Calculated properties

crystal & space group & system & method & remark & surface formation energy [J m⁻²] \\
\hline
CsMgInAs2 & C2/m & (010) surface, 8.8 Å film & AM05 & - & 0.4 \\
BaY4In5 & P4/mmm & (110) surface, 8.0 Å film & r2SCAN+SOC & doubtful: it includes the strain energy of another functional's geometry & 0.8 \\
TiPdNiAu & I-4m2 & (100) surface, 5.8 Å film & EAM (force field) & - & 1.4 \\
Fe2Co3Ga & P-3m1 & (10-10) surface, 10.3 Å film & PBEsol & - & 2.7 \\
Ca2CuO3 (100) surface & Immm & film 8.1 angstroms in thickness & r2SCAN & - & 1.7 \\
Ti3MoAl2 (10-10) surface & P-3m1 & film 11.6 angstroms in thickness & HSE06 & doubtful: it includes the strain energy of another functional's geometry & 2.5 \\
AuAgCu2 (110) surface & Pmmm & film 8.8 angstroms in thickness & r2SCAN & - & 1.1 \\
Nb8Mn (100) surface & I4/mmm & film 9.7 angstroms in thickness & HSE06 & doubtful: it includes the strain energy of another functional's geometry & 2.5 \\
Au5Ag2 (001) surface & C2/c & film 7.5 angstroms in thickness & r2SCAN+SOC & doubtful: it includes the strain energy of another functional's geometry & 1.1 \\
Pd3AsSe & C2/m & (001) surface, 6.4 Å film & PET-OMAD-S (machine-learned potential) & - & 0.3 \\
ZrRuIrAl & F-43m & (110) surface, 8.8 Å film & LDA & doubtful: it includes the strain energy of another functional's geometry & 2.6 \\
LuPo & Fm-3m & (110) surface, 10.9 Å film & PBEsol & - & 0.6 \\
CuCd2GaS4 (010) surface & Cm & film 9.7 angstroms in thickness & LDA & doubtful: it includes the strain energy of another functional's geometry & 0.5 \\
gamma′-Ni3Al (311) surface & - & film 5.3 angstroms in thickness & PBEsol & - & 2.7 \\
Mg3Y3Zn2Al (10-10) surface & P-62m & film 19.7 angstroms in thickness & HISS & doubtful: it includes the strain energy of another functional's geometry & 1.4 \\
CdZn4Se2Te3 (010) surface & Cm & film 4.2 angstroms in thickness & vdW-DF2 & doubtful: it includes the strain energy of another functional's geometry & 0.2 \\